First-principles data

HSE06 ΔSCF on r2SCAN+rVV10 geometries gives a C atom (in C3H9OSi; bonded to 2 H, O and C) of the adsorbed product of the step O-H* + SiHMe(OEt)2 → O-SiHMe(OEt)* + EtOH on a-SiO₂ with OH coverage of 4.1 nm⁻² (coverage 0.69 per nm²) (remark: not checked against measurements; one small patch, and a learned potential made the glass; the surface is metastable, as it has a lower form; the product may have lower forms) a core-level C 1s binding-energy shift (relative to C bonded to 2 H, O and C in gaseous SiHMe(OEt)2) of -0.02 eV.

HSE06 ΔSCF on r2SCAN+rVV10 geometries predicts that a C atom (bonded to 2 C and N) of intact adsorbed aniline on bare α-Al2O3(1-102) (coverage 0.82 per nm²) (remark: not checked against measurements) has a C 1s BE shift from C bonded to N and 2 C in aniline vapor of 0.20 eV.

RPBE ΔSCF on r2SCAN+rVV10 geometries predicts that a C atom (bonded to 3 H and Si; one of 6 alike) of intact adsorbed SiMe3(NHSiMe3) on clean Ru(0001) (coverage 0.99 per nm²) (remark: not checked against measurements; at best metastable, as a reacted form is lower; the hole is probably overscreened in this small cell; a charge-transfer final state, so the main line may lie higher) has a core-level C 1s binding-energy shift (relative to C bonded to 3 H and Si in gaseous SiMe3(NHSiMe3), after adding the adsorbate-free surface's work function) of -0.05 eV.

r2SCAN ΔSCF on r2SCAN+rVV10 geometries predicts that a C atom (bonded to 3 H and Al) of intact adsorbed AlMe2(OiPr) on bare (0001) β-Si₃N₄ (coverage 0.67 per nm²) (remark: not checked against measurements; the surface is metastable, as it has a lower form; at best metastable, as a reacted form is lower) has a core-level C 1s binding-energy shift (relative to C bonded to 3 H and Al in gaseous AlMe2(OiPr), 1.95 Å from its heavy neighbour) of 0.66 eV, an initial-state part of the C 1s shift (relative to C bonded to 3 H and Al in gaseous AlMe2(OiPr), 1.95 Å from its heavy neighbour) of 1.67 eV and a final-state (screening) part of the C 1s shift (relative to C bonded to 3 H and Al in gaseous AlMe2(OiPr), 1.95 Å from its heavy neighbour) of -1.01 eV.

PBEsol ΔSCF on r2SCAN geometries gives a complex of As substituting for Si and S substituting for C (As_Si–S_C) in 4H-CSi in P6₃mc (4H polytype, charge +1, on the Si site with 4 C at 1.89 to 1.90 Å and the C site with 4 Si at 1.88 to 1.90 Å, atom: C with 3 Si at 1.86 to 1.92 Å and 1 As at 1.92 Å, 1.9 Å from the defect) (remark: such values missed their lab check) a C 1s binding energy shift with respect to the corresponding site in the pristine bulk of 0.59 eV and a C 1s XPS chemical shift vs. the mean of all carbon sites in the defect-free crystal of 0.62 eV.

r2SCAN ΔSCF on HSE06 geometries predicts that a C atom (bonded to 4 Si at 1.83 to 1.91 Å; 2.2 Å from the defect's centre; 2.2 Å into the 4H-SiC from the interface) at interstitial H (charge -1; 3.7 Å into the 4H-SiC from the interface) in a stack of nitrided SiO₂ on the (112̄0) face of 4H-SiC (remark: atoms' shifts narrowly missed their lab check; one small model of the interface) has a C 1s BE shift vs. the same atom without the defect of -0.69 eV.

r2SCAN ΔSCF on r2SCAN+rVV10 geometries predicts that a C atom (bonded to 2 H, N and C; one of 6 alike) of intact adsorbed Ta(NtBu)(NEt2)3 on clean Mo(110) (coverage 0.65 per nm²) (remark: not checked against measurements) has a core-level C 1s binding-energy shift (relative to C bonded to 2 H, N and C in gaseous Ta(NtBu)(NEt2)3, a mean over 6 such atoms, after adding the adsorbate-free surface's work function) of -0.72 eV, an initial-state part of the C 1s shift (relative to C bonded to 2 H, N and C in gaseous Ta(NtBu)(NEt2)3, a mean over 6 such atoms, after adding the adsorbate-free surface's work function) of 1.33 eV and a final-state (screening) part of the C 1s shift (relative to C bonded to 2 H, N and C in gaseous Ta(NtBu)(NEt2)3, a mean over 6 such atoms, after adding the adsorbate-free surface's work function) of -2.05 eV.

HSE06 ΔSCF on r2SCAN+rVV10 geometries gives a C atom (bonded to 3 H and Si; one of 3 alike) of intact adsorbed SiMe3Cl on clean anatase TiO₂(101) surface (coverage 0.86 per nm²) (remark: not checked against measurements; at best metastable, as a reacted form is lower) a shift of the carbon 1s binding energy from that of carbon bonded to 3 H and one Si in trimethylsilyl chloride vapour of -0.02 eV.

HSE06 ΔSCF on r2SCAN+rVV10 geometries gives a C atom (in C6H7; bonded to H and 2 C; one of 4 alike) of reacted Pt(MeCp)Me3 (split into C8H13Pt (on Si) and CH3 (on Si)) on clean (100) surface of silicon with p(2×2) ordering of buckled dimers (coverage 0.85 per nm²) (remark: not checked against measurements; other products may be lower; less sure, as electrons probably drifted into a level that the hole pulls down) a core-level C 1s binding-energy shift (relative to C bonded to H, 2 C and Pt in gaseous Pt(MeCp)Me3, a mean over 4 such atoms) of -0.77 eV.

PBEsol ΔSCF on r2SCAN+rVV10 geometries predicts that a C atom (in C16H41HfN4; bonded to 3 H and C; one of 8 alike) of reacted Hf(NEt2)4 (turned into C16H41HfN4 (with H from the slab, on O)) on HfO₂(1̄11) (monoclinic, hydroxylated, 2.3 terminal OH nm⁻² + 2.3 bridging OH nm⁻²) (coverage 0.57 per nm²) (remark: not checked against measurements; other products may be lower) has a core-level C 1s binding-energy shift (relative to C bonded to 3 H and C in gaseous Hf(NEt2)4) of -0.66 eV.

r2SCAN ΔSCF on r2SCAN+rVV10 geometries gives a C atom (bonded to H, N and C; C-N 1.34 Å, C-C 1.41 Å) of intact adsorbed pyrrole on clean (100) surface of germanium with p(2×2) ordering of buckled dimers (coverage 0.78 per nm²) (remark: not checked against measurements; less sure, as electrons probably drifted into a level that the hole pulls down) a core-level C 1s binding-energy shift (relative to C bonded to H, N and C in gaseous pyrrole) of -0.42 eV and a final-state (screening) part of the C 1s shift (relative to C bonded to H, N and C in gaseous pyrrole) of -2.55 eV.

PBEsol ΔSCF on r2SCAN+rVV10 geometries predicts that a C atom (bonded to 3 H and C; one of 3 alike) of intact adsorbed tBuCOOH on clean Cu(111) (coverage 1.14 per nm²) (remark: not checked against measurements; the hole is probably overscreened in this small cell) has a core-level C 1s binding-energy shift (relative to C bonded to 3 H and C in gaseous tBuCOOH, a mean over 3 such atoms, after adding the adsorbate-free surface's work function) of -0.71 eV.

r2SCAN ΔSCF on r2SCAN+rVV10 geometries gives a C atom (in C2H5; bonded to 3 H and C, and to Zr of the surface) of the adsorbed product of the step ZnEt* → Zn* + Et* (earlier: ZnEt2 dissociates at its bond to Et) on bare monoclinic ZrO2(-111) (coverage 0.75 per nm²) (remark: not checked against measurements; the product may have lower forms) a ΔBE(C 1s) relative to the C bonded to 3 H and C in gaseous diethylzinc of -0.85 eV, an initial-state part of the C 1s shift (relative to C bonded to 3 H and C in gaseous ZnEt2) of 0.63 eV and a final-state C 1s core-level shift contribution relative to the C bonded to 3 H and C in free ZnEt2 molecules of -1.48 eV.